First-principles data

Compound, Space group, Case, Method, Remark, Result, expt.
rhombohedral NiIrGe2Si2, R-3m, "germanium-site aluminum (Al_Ge), sublattice concentration 1/8", BLYP, doubtful: it includes the strain energy of another functional's geometry, ΔE_sub -1.52 eV, -
orthorhombic PdK2F3Br (010) surface, Amm2, 19.8 Å slab, DFT (PBEsol), -, surface energy 0.37 J/m2, -
orthorhombic Ga2InAsSb2, Imm2, -, DFT (PBEsol), -, Hill-averaged shear modulus GH 29.43 GPa; E_VRH 74.45 GPa; Poisson's ratio νH in the Hill approximation 0.265; empirical Vickers hardness estimate 4.444 GPa, -
orthorhombic InRuMg2, Cmcm, -, PET-OMat-S (machine-learned potential), -, atomic volume 19.7 Å3/atom, -
tetragonal ZnNi2Co, I4/mmm, "cobalt-site platinum (Pt_Co), sublattice concentration 1/8", DFT (PBEsol), -, average DOS within approximately ±0.4 eV of the Fermi level 1.085 states/eV per atom; electron spin polarization in an energy window around EF -55.05 %; max. atomic spin moment ms 1.558 Bohr magnetons, -
K2CdSnS4, I-42m, "(100) surface, 15.4 Å film", SCAN, -, calculated energy band gap 2.77 eV, bulk K2CdSnS4 (monoclinic): band gap 2.2 eV
trigonal IrLiRb2H6, P-3m1, -, PET-OMat-S+D3(BJ) (machine-learned potential), -, atomic volume 14.7 Å3/atom, -
Sc10In3Te3, P-62m, "neutral Sc-on-In antisite, 32-atom cell, from the pure elements", HSE06 hybrid DFT, doubtful: it includes the strain energy of another functional's geometry, formation energy E_f 2.36 eV, -
CoPS, Pmn21, -, PET-OMat-S (machine-learned potential), -, softest optical mode frequency at q = 0 (negative if unstable) 189.9 1/cm, -
monoclinic AlGa2B2As5, Cm, "boron-site germanium (Ge_B) (site 1 of 2), sublattice concentration 1/12", PET-OMat-S+D3(BJ) (machine-learned potential), -, ΔE_sub -0.07 eV, -
AlRu4Ti3, -, "(100) thin film, film thickness ~9 Å, {110}-oriented with respect to the parent cubic axes", DFT (PBEsol), -, average DOS within approximately ±0.2 eV of the Fermi level 0.681 states/eV per atom, -
orthorhombic ZnCo3Y2Ge4, C222, "yttrium-site scandium (Sc_Y), sublattice concentration 1/6", BEEF-vdW, -, average DOS within approximately ±0.4 eV of the Fermi level 0.710 states/eV per atom; electron spin polarization in an energy window around EF -15.15 %; net spin magnetisation per cell 2.329 Bohr magnetons; max. atomic spin moment ms 0.842 Bohr magnetons, -
Sc2BiSbO8, Cmmm, -, DFT (PBEsol), -, calculated energy band gap 0.55 eV, -
hexagonal Al3NiSr3Ge2, P-62m, -, r2SCAN meta-GGA, -, average DOS within approximately ±0.4 eV of the Fermi level 0.438 states/eV per atom, -
hexagonal SrHOI, P63mc, "neutral oxygen self-interstitial (O_i), periodic cell with 32 atoms", HSE06 hybrid DFT, -, max. displacement of host atoms 0.684 Å, -
monoclinic ordered Sn0.5Si2.5N4, Pm, -, TASK, -, electron effective mass m* 0.64 m₀, -